Within LAK on r²SCAN geometries, an O atom (bonded to 2 In and 2 Zn; 2.06 Å from the defect) at interstitial H (charge -1; as a hydroxyl; nearest metals Zn at 2.5 Å, Zn at 2.6 Å, Zn at 2.7 Å, Zn at 2.7 Å and In at 2.9 Å) in amorphous In-Zn mixed oxide with a molar In-to-Zn ratio of 1:3 (remark: such values missed their lab check; a learned potential made the glass; it may ionize in a larger cell; metals trap two of the electrons, and in HSE06 such forms are almost never as stable as charge +1; includes a lasting rearrangement of the glass) is found to have a quadrupole coupling C_Q of ¹⁷O of -2.11 MHz.
Within PBEsol on r²SCAN geometries, rhodium substituting for zirconium (RhZr) in ZrC in Fm-3m (remark: not checked against measurements) is found to have a solution energy (against bulk Rh and bulk Zr) of 4.50 eV.
Within DFT (PBEsol), Va(B)-mediated Sn(B) diffusion in zinc-blende BN (path: the lowest for long-range travel, charge -2) (remark: not checked against measurements) is found to have a migration barrier of 3.82 eV, a migration volume (positive if pressure raises the barrier) of 1.1 Å³, a slope of the migration barrier with tensile biaxial strain in the (001) plane (minimum over orientations) of -146 meV/%, a slope of the migration barrier with tensile biaxial strain in the (001) plane (maximum over orientations) of 170 meV/%, a slope of the migration barrier with tensile strain under uniaxial stress along [110] (minimum over orientations) of -134 meV/% and a slope of the migration barrier with tensile strain under uniaxial stress along [110] (maximum over orientations) of 123 meV/%.
An O atom (bonded to 1 In and 2 Ga; 3.99 Å from the defect) at an O vacancy (charge +2; the missing O was bonded to 1 In and 2 Ga; nearest metals In at 1.9 Å, Ga at 2.0 Å, Ga at 2.6 Å, Ga at 2.7 Å and In at 3.3 Å) in amorphous In-Ga oxide (In:Ga = 1:5) was studied in HSE06 on r²SCAN geometries (remark: such values missed their lab check; a learned potential made the glass; includes a lasting rearrangement of the glass), where its quadrupole coupling C_Q of ¹⁷O equals 6.31 MHz.
Within r²SCAN+rVV10 on rescaled r²SCAN geometries, F bound to a monovacancy in V in Im-3m (vacancies in equilibrium, under 1 bar each of HF and H2, if no compound forms) (remark: not checked against measurements; run without spin, though r2SCAN would give the crystal moments) is found to have a log10 of the solubility in F atoms per host atom (100 °C) of -24.9, a log10 of the solubility in F atoms per host atom (400 °C) of -15.5 and a log10 of the solubility in F atoms per host atom (800 °C) of -11.1.
Within transition-state theory on PBEsol with r²SCAN+rVV10's prefactor, a lone Ti adatom on biaxially stretched single-layer WSe2 (1.5% tensile strain) (remark: the same calculation in r2SCAN+rVV10 missed its lab check on barriers; a closer site of lower spin may have been missed) is found to have a rate per path of hopping in the easiest direction (25 °C) of 650 s⁻¹, a rate per path of hopping in the easiest direction (100 °C) of 81000 s⁻¹, a rate per path of hopping in the easiest direction (250 °C) of 2e+07 s⁻¹ and a rate per path of hopping in the easiest direction (400 °C) of 4.2e+08 s⁻¹.
Within harmonic transition-state theory on rev-vdW-DF2, the fragmentation of surface-bound MoP(PF3)3 into surface-bound MoP(PF3)2 and PF3 on the (001) face of beta-Mo2N terminated by molybdenum and nitrogen (remark: this method missed its lab check on barriers; the program warned about an electronic state; only an estimate, as no saddle converged) is found to have a log10 of the forward rate constant in s⁻¹ (200 °C) of 10.5, a log10 of the forward rate constant in s⁻¹ (300 °C) of 11.0, a log10 of the forward rate constant in s⁻¹ (400 °C) of 11.3 and a log10 of the backward rate constant in s⁻¹ (300 °C, per site at unit coverages) of 13.1.
I-substituted ZnSe (F-43m, Se-site dopant fraction 6.25%, dopant concentration 1.4×10²¹ cm⁻³) (periodic array of neutral dopants, at the undoped r2SCAN lattice, no spin-orbit coupling) was studied in DFT (r2SCAN) (remark: not checked against measurements), where its band velocity relative to the undoped band's (corrected for the array's band folding, at the Fermi surface) equals 1, its spectral weight kept by the unfolded band (at the Fermi surface) equals 95 %, its share of the band on I (at the Fermi surface) equals 2.3 % and its share of the band on the replaced atom before doping (at the Fermi surface) equals 2.7 %.
gaseous Mo(EtCp)(CO)2(NO) (name: dicarbonyl(ethylcyclopentadienyl)(nitrosyl)molybdenum) was studied in G0W0@ωB97X-D3(BJ)//ωB97X-D3(BJ) (remark: not checked against measurements), where its binding energy of occupied level 13 (counted from the highest, with levels of like energy grouped) equals 16.2 eV, its binding energy of occupied level 14 (counted from the highest, with levels of like energy grouped) equals 17.3 eV, its binding energy of occupied level 15 (counted from the highest, with levels of like energy grouped) equals 18.2 eV, its binding energy of occupied level 16 (counted from the highest, with levels of like energy grouped) equals 18.3 eV, its binding energy of occupied level 17 (counted from the highest, with levels of like energy grouped) equals 18.5 eV and its binding energy of occupied level 18 (counted from the highest, with levels of like energy grouped) equals 18.5 eV.
Within r²SCAN+rVV10, polar orthorhombic (Pca21) ZrO2 with Ga on 6.25% of the cation sites and compensating vacancies on 1.56% of the O sites ((001) film at -2% biaxial strain, one quasi-random Zr30Ga2O63 cell, uniform polarization reversal through the tetragonal structure) is found to have a mean travel of the anions relative to the cations of 0.519 Å and an effective charge of an anion over its travel of -2.05 e.
The complex formed by a hydrogen interstitial and a vacant aluminum site (H(i)–Va(Al)) in theta-Al2O3 (charge 0, spin 1, on the Al site with 4 O at a mean 1.77 Å, about C1 symmetry, nucleus: Al with 4 O at 1.75 to 1.80 Å, 3.4 Å from the atom with the most spin) was studied in PBEsol on HSE06 geometries (remark: the isotropic part lacks core polarization), where its isotropic ²⁷Al hyperfine coupling a equals -6.76 MHz and its axial ²⁷Al hyperfine coupling b (A∥ = a + 2b) equals -0.33 MHz.
the attack of aqueous OH⁻ that breaks the Si–Si bond of the Si cluster model SiH3-SiH3 (2 further explicit waters, etchant at 1 mol/L, associative path) was studied in ωB97M-V/C-PCM//B3LYP-D4 (remark: this method missed its lab check; the change with temperature is unreliable), where its log10 of the Eyring rate per bond in s⁻¹ (80 °C, 1 mol/L of etchant) equals 6.7.